Crystal	Space group	Functional	Remark	Result
hexagonal BiGaO₃	P6₃/mmc	vdW-DF2	-	elastic stiffness coefficient c13 107.7 GPa; elastic stiffness coefficient c33 166.6 GPa; elastic stiffness coefficient c44 74.09 GPa; polycrystalline Poisson's ratio ν (Hill average) 0.357; vL (polycrystal) 4.804 km/s; isotropic aggregate VS 2.264 km/s
Mg2SnTiO6	Pmm2	PBEsol	doubtful	hole effective mass mh* harmonically averaged over directions 1.721 m_0